At the r2SCAN with HSE06 band edges level, C_As in orthorhombic MgSiAsP [I2_12_12_1, No. 24] (at the chemical potential limit most favorable to the defect) (remark: further charges may be stable) shows a formation energy with Fermi level in mid gap of 2.23 eV. At the r2SCAN with HSE06 band edges level, Sb_Ge in tetragonal Zn2GeSiP4 [I-4, No. 82] (at the chemical potential limit most favorable to the defect) shows a formation energy with Fermi level in mid gap of 1.19 eV. At the r2SCAN+rVV10 with HSE06 band edges level, Ni_Bi in tetradymite Bi2Te2S (at the chemical potential limit most favorable to the defect) shows a formation energy with Fermi level in mid gap of 1.29 eV. At the r2SCAN+rVV10 with HSE06 band edges level, Zn on Tm's site in CsTmZnSe3 [Cmcm] (in the growth that favours it most) shows a formation energy with Fermi level in mid gap of 0.43 eV.